crystal, method, specific interfacial energy [J/m^2]
titanium carbide deposited on zinc sulfide (110), r²SCAN, 0.188
antimony deposited on gallium phosphide (001), r²SCAN, 0.756
tungsten deposited on boron arsenide (001), r²SCAN, 2.10
indium deposited on silicon (110), r²SCAN, 0.597